r2SCAN meta-GGA gives AlB2-type MgB2 [P6/mmm] a ρ(300 K) of 6.4 μΩ-cm. In experiments on it, the resistivity is 8 μΩ cm (AlB2 type, 273 K).
r2SCAN meta-GGA predicts that MgMnO4 [Cmcm] has a cell volume per atom of 11.9 A^3/atom.